First-principles data

Task: estimate the PBEsol result for orthorhombic MgW in Cmmm (-1.5% (001) biaxial strain).
Answer: density of states within about 0.2 eV of the Fermi level 0.556 states/eV per atom, mean Fermi velocity 5.279 10⁵ m/s, energy relative to the unstrained cell 10.33 meV/atom and mean in-plane stress, positive in tension -6.645 GPa

Task: estimate the PBE result for rhombohedral GaBP2 in R3m (remark: doubtful).
Answer: mean electronic relative permittivity 10.52 and long-wavelength refractive index (mean over directions) 3.244

Task: estimate the PBEsol result for LiTaS3 in R3c.
Answer: formation energy -1.01 eV/atom

Task: estimate the PBEsol result for tetragonal Cs2ZrF4Br2 in P4/mmm (remark: without LO-TO splitting).
Answer: highest zone-center phonon frequency 578 cm-1

Task: estimate the r2SCAN result for tetragonal PbTiO2S in P4/mmm.
Answer: formation energy -1.95 eV/atom

Q: What does LDA give for tetragonal La2GaAlS6 in P4/mmm (remark: doubtful)?
A: The density of states within about 0.2 eV of the Fermi level is 0.188 states/eV per atom.

Task: estimate the PET-OMAD-S (machine-learned potential) result for orthorhombic Ga in Cmce.
Answer: lowest optical phonon at the zone centre (negative if imaginary) 72.51 cm⁻¹

Task: estimate the r2SCAN result for hexagonal Pd4GeSi in P-6.
Answer: volume 14.6 Å³/atom

Q: What does PET-OMAD-S (machine-learned potential) give for monoclinic In2Ga3AlP6 in Cm (-3% [010] uniaxial strain)?
A: The volume is 21.5 Å³/atom.

Q: What does PBEsol+D3(BJ) give for orthorhombic Sn2ZnO3 in Cmm2 (remark: doubtful: it includes the strain energy of another functional's geometry)?
A: The formation energy is -1.23 eV/atom.

Q: What does PET-OMat-S (machine-learned potential) give for monoclinic Sr3CdFe2O6 in C2/m (-1.6% (100) biaxial strain)?
A: The energy relative to the unstrained cell is 4.445 meV/atom and the mean in-plane stress, positive in tension is -3.079 GPa.

Task: estimate the CHGNet 0.3.0 (machine-learned potential) result for normal spinel MgGa2O4.
Answer: volume 10.8 Å³/atom